First-principles data

(110)-oriented rock salt indium monotelluride surface, 8.7 Å thin film / DFT-PBEsol (remark: doubtful) / surface energy 0.39 J/m^2